First-principles data

Within PBEsol, Cd5SeSnTe5 in Pm (same cell size and shape as SnGe5SeTe5) is found to have a DOS near E_F (about ±0.4 eV) of 0.257 states/eV per atom.
CaBiSe2Br in C2/m (+1.5% biaxial strain in the (001) plane) was studied in r2SCAN, where its V/N equals 31.4 A^3/atom.